First-principles data

r²SCAN gives a (10-1) slab of Cu2InAlSeS3 (No. 1) (terminated by S over Al, from the bulk band edges) a conduction band minimum below the vacuum level of 4.59 eV. r²SCAN gives a (001) slab of CaCuP2O7 (No. 14) (terminated by half a plane of O over P, O, O, half a plane of O and Cu, from the bulk band edges) a conduction band minimum below the vacuum level of 7.99 eV.